First-principles data

Tl2CeMgSe4 in #10; r²SCAN+rVV10; electron mass parallel to the b-axis: 13 m_0
Rb3VO2S2 in Fmm2; r²SCAN+rVV10; mean Bader atomic volume of rubidium: 27.9 Å3; mean Bader atomic volume of vanadium: 8.8 Å3; mean Bader atomic volume of oxygen: 20.3 Å3; mean Bader atomic volume of sulfur: 36.7 Å3